Simulation summary

With r²SCAN+rVV10, we obtain for SrSe2F10 (space group C2/c) an average on-site IFC (Sr) of 80 N/m, an average on-site IFC (Se) of 497 N/m and an average on-site IFC (F) of 134 N/m.

With DFT (r2SCAN), we obtain for GaAlO3 (space group Pna21) a square root of the a-axis mean-square displacement of Ga at 298 K of 0.058 angstrom, a root-mean-square displacement of gallium atoms along b at 298 K of 0.059 angstrom, a 298 K rms displacement ⟨u_c²⟩^(1/2) of gallium atoms of 0.063 angstrom, a square root of the a-axis mean-square displacement of Al at 298 K of 0.060 angstrom, a root-mean-square displacement of aluminum atoms along b at 298 K of 0.069 angstrom and a 298 K rms displacement ⟨u_c²⟩^(1/2) of aluminum atoms of 0.064 angstrom.

With DFT (r2SCAN), we obtain for LiReO3 (space group R3c) an E_form of -1.87 eV atom⁻¹.

Calculations on Fe3O2(PO4)2 (space group P2_1/c) with r²SCAN+U yield a mean vibrational wavenumber of the Fe sublattice of 260 cm-1, a mean vibrational wavenumber of the P sublattice of 634 cm-1 and a mean vibrational wavenumber of the O sublattice of 486 cm-1.

With r²SCAN and r²SCAN+rVV10, we obtain for InGaAlSb3 (space group Imm2) a static εr of 14.8.

With HSE06+SOC, we obtain for Y2MgGe2 (space group P4/mbm) an intrinsic charge-carrier density (ni, 300 K) of 9.7e+20 cm⁻³, an intrinsic charge-carrier density (ni, 600 K) of 1e+21 cm⁻³ and an intrinsic charge-carrier density (ni, 900 K) of 1.1e+21 cm⁻³.

Calculations on BaSiO3 (space group P2_12_12_1) with DFT (r2SCAN) yield a direction-averaged coefficient of linear thermal expansion (CLTE) at 300 K of 11.7 10⁻⁶/K, an αL (full QHA, 300 K) of 12.7 10⁻⁶/K, a Grüneisen parameter γ at 300 K of 1.12, a thermal pressure slope αV·KT at 300 K of 2.0 MPa/K, a zero-point lattice expansion ΔV/V of 0.66 % of volume and a mean atomic volume Vat (T = 300 K) of 16.31 Å³/atom.

With DFT (r2SCAN), we obtain for LiBeN (space group P2_1/c) a square root of the a-axis mean-square displacement of Li at 298 K of 0.100 angstrom, a root-mean-square displacement of lithium atoms along b at 298 K of 0.102 angstrom, a 298 K rms displacement ⟨u_c²⟩^(1/2) of lithium atoms of 0.104 angstrom, a square root of the a-axis mean-square displacement of Be at 298 K of 0.080 angstrom, a root-mean-square displacement of beryllium atoms along b at 298 K of 0.074 angstrom and a 298 K rms displacement ⟨u_c²⟩^(1/2) of beryllium atoms of 0.064 angstrom.

Calculations on CB electrons in Au2HfTe3 (space group C2/m) with r²SCAN+SOC (remark: The undoped crystal's own electrons and holes change the coefficient by 10 μV/K or more up to 10¹⁹ per cm³ at 600 K and up to 10²⁰ at 900 K, and the second set's often at heavier doping and lower temperature too. Those values hang on the gap, and on giving electrons and holes the same relaxation time. r2SCAN usually makes a gap too narrow. HSE06 gives these bands a gap of 0.71 eV) yield a S (600 K, doping 1e+18 cm⁻³) of -161 μV/K, a S (600 K, doping 1e+19 cm⁻³) of -412 μV/K, a S (600 K, doping 1e+20 cm⁻³) of -274 μV/K and a S (600 K, doping 1e+21 cm⁻³) of -93 μV/K.

With r²SCAN+rVV10, we obtain for Sc2TeS2 (space group Immm) a highest phonon frequency ω_max of 416 cm-1, a maximum longitudinal phonon frequency at the Gamma point of 416 cm-1, a DOS-weighted average phonon frequency ωav of 196 cm-1, a Debye temperature from the first moment of the phonon density of states of 377 K, a maximum phonon gap width Δω_max of 6 cm-1 and a zero-point vibrational energy (ZPVE) of 36.5 meV/atom.

Calculations on SrMn(BO3)2 (space group R-3) with r²SCAN+U yield a vibrational Helmholtz energy A_vib at 50 K of 99 meV/atom, a vibrational Helmholtz energy A_vib at 100 K of 98 meV/atom, a vibrational Helmholtz energy A_vib at 200 K of 91 meV/atom, a vibrational Helmholtz energy A_vib at 298 K of 79 meV/atom, a vibrational Helmholtz energy A_vib at 600 K of 11 meV/atom and a vibrational Helmholtz energy A_vib at 1000 K of -130 meV/atom.

With DFT (r2SCAN), we obtain for SrAl4 (space group I4/mmm) an average on-site IFC (Sr) of 61 N/m and an average on-site IFC (Al) of 97 N/m.